| Formula | Space group | Method | Electronic density of states near the Fermi level (within about 0.4 eV) [states/eV per atom] | Alloy formation enthalpy from the F4̄3m parent compounds TaIrCu₄ and TaIrNi₄ [meV/atom] |
|---|---|---|---|---|
| TaIrCuNi₃ | R3m | MS-PBEl | 0.900 | 15.93 |